Computed values

Formula  Symmetry  Case  Functional  Remark  Result
orthorhombic CaGaNO  Pca2_1, no. 29  -  HSE06+BSE  doubtful  reflectivity at 589 nm 13.69 %
monoclinic HfPd2Se6  C2/m, no. 12  biaxial ε∥ = -2%, (010) plane  r2SCAN+rVV10  -  length of lattice vector a 11.98 angstrom; cell length b 3.739 angstrom; c 10.13 angstrom; mass per unit volume 7.109 g/cc; ⟨dNN⟩ 2.521 angstrom; d_min(Pd–first shell) 2.468 angstrom
VMo3S7Te  P3m1  on the lattice of TaMo3S7Te  rev-vdW-DF2  -  total magnetic moment per atom 0.05 μB/atom
monoclinic Zr2Ti2Ge3  C2/m, no. 12  -  DFT (PBEsol)  -  E_f -0.40 eV per atom
rhombohedral Si2C3  R3m, no. 160  under an applied pressure of 2 GPa  WC  -  electronic DOS in a window of about ±0.2 eV centered on the Fermi energy 0.109 states/eV per atom
rhombohedral Pb5SnZnSe7  R3m, no. 160  -  DFT (PBEsol)  -  E_f -0.48 eV per atom
Sc4SiSe3  Cmmm  -  PET-OMat-S (machine-learned potential)  -  isotropic shear modulus μ (Hill approximation) 45.52 GPa; VRH Young's modulus 114.5 GPa; Poisson's ratio (Voigt–Reuss–Hill average) 0.258; longitudinal wave velocity of the polycrystalline aggregate 5.584 km/s; polycrystalline shear wave velocity 3.191 km/s; Debye temperature from elastic wave velocities 384.8 K
C14H8S2  P21/c  -  PET-OMAD-S+D3(BJ) (machine-learned potential)  -  isotropic shear modulus μ (Hill approximation) 5.48 GPa; VRH Young's modulus 14.30 GPa; Poisson's ratio (Voigt–Reuss–Hill average) 0.305
cubic Kr  Fm-3m, no. 225  -  rVV10  -  mean atomic volume 42.0 Å3/atom
hexagonal Zr6GaP2  P-62m, no. 189  -  SevenNet-0 (machine-learned potential)  -  E_f -0.83 eV per atom
orthorhombic V6WPd  Pmmm, no. 47  -  r2SCAN meta-GGA  -  mean atomic volume 13.7 Å3/atom
orthorhombic MoIrSi  Pnma, no. 62  -  HSEsol+SOC  -  electronic DOS in a window of about ±0.4 eV centered on the Fermi energy 0.541 states/eV per atom